Computed values

formula	symmetry	system	functional	remark	result
pseudomorphic Si0.5Ge0.5 on Si(001)	-	Ge atom (bonded to 3 Si at 2.41 to 2.65 Å and 1 Ge at 2.45 Å; 2.1 Å from the defect's centre; 0.9 Å into the Si0.5Ge0.5 from the interface) at a Ge vacancy (charge -2; 2.1 Å into the Si0.5Ge0.5 from the interface) in a stack	PBEsol ΔSCF on HSE06 geometries	atoms' shifts narrowly missed their lab check; one small model of the interface	Ge 2p XPS chemical shift relative to the average binding energy inside defect-free Si$_{0.5}$Ge$_{0.5}$ -0.74 eV; Ge 2p core-level shift in the initial-state approximation, relative to the average for atoms inside the Si$_{0.5}$Ge$_{0.5}$ in the absence of the defect -0.66 eV; Ge 2p CLS, final-state term (zero at the mean line inside defect-free Si$_{0.5}$Ge$_{0.5}$) -0.08 eV
Ge(001)–GeO$_2$ interface	-	Ge atom (bonded to 4 O at 1.72 to 1.89 Å; 2.3 Å from the defect's centre; 2.2 Å into the amorphous GeO2 from the interface) at interstitial H (charge +1; 0.1 Å into the amorphous GeO2 from the interface) in a stack	r2SCAN ΔSCF on HSE06 geometries	atoms' shifts narrowly missed their lab check; one small model of the interface; a final state kept from drawing electrons into an empty level	Ge 2p binding energy shift with respect to the same atom without the defect 0.92 eV
cubic Y$_2$O$_3$	Ia-3	N$_\text{O}$–Ge$_\text{Y}$ pair, charge -2, on the Y site with 6 O at 2.28 Å, atom: Ge with 1 N at 1.86 Å and 2 O at 2.23 to 2.40 Å, part of the defect	HSE06 ΔSCF on r2SCAN geometries	such values missed their lab check	Ge 2p BE shift referenced to the germanium-on-yttrium defect with charge +1 -2.71 eV
zinc-blende SiGe	F-43m	Sb on Si's site next to interstitial O, an ordered alloy, charge -1, atom: Ge with 3 Si at 2.37 to 2.39 Å, 1 Sb at 2.63 Å and 1 O at 2.93 Å, 2.6 Å from the defect	r2SCAN ΔSCF	such values missed their lab check; one k-point can split like atoms by about 0.3 eV	E$_B$(Ge 2p) − E$_B$(Ge 2p, perfect crystal) -0.20 eV; Ge 2p initial-state CLS vs. defect-free bulk -0.15 eV; ΔE$_B$(Ge 2p) due to final-state effects (vs. the pristine host) -0.05 eV